Computed values

rutile germania [#136], zinc at the germanium position (Zn_Ge), charge -1, spin 1/2, about D2h symmetry, nucleus: Ge with 6 O at 1.87 to 1.91 Å, 5.74 Å from the atom with the most spin, mean of 2 alike; r2SCAN on HSE06 geometries; ⁷³Ge quadrupolar coupling constant 17.0 MHz; net unpaired spin inside the atomic Voronoi polyhedron 0.000 electrons